Computed values

At the transition-state theory on ωB97M-V//r2SCAN+rVV10 level, the reaction O-Ta(NtBu)(NEt2)2* + H2O → O-Ta(NtBu)(NEt2)(OH)* + HNEt2 (co-reactant's ligand exchange; following O-H* + Ta(NtBu)(NEt2)3 → O-Ta(NtBu)(NEt2)2* + HNEt2; the grafted Ta is bonded to two O of the surface) on amorphous InGaZnO4 with 6.9 OH/nm² (1.16 nm² supercell) (remark: r2SCAN+rVV10 missed its lab check on barriers; a higher saddle may lie on the way; one patch of a glass that a learned potential made; the reference surface relaxed to a lower form) shows a log10 k_ads→TS (k in s⁻¹) at 400 °C of 6.8.